DFT results

Formula, System, Functional, Remark, Transition level above valence band of amorphous InGaZnO4 (+1/-1) [eV]
substitutional In on an Si site near the amorphous SiO2/amorphous InGaZnO4 interface, "interface 1, depth 2.1 Å into a-SiO2, 4 oxygen neighbors", r2SCAN, one site in one model; includes a wider rearrangement of the stack; involves a charge at which the stack's own anions bond to each other; not converged with the cell's size; its depth differs with its charge; the same calculation in HSE06 missed its lab check, 0.50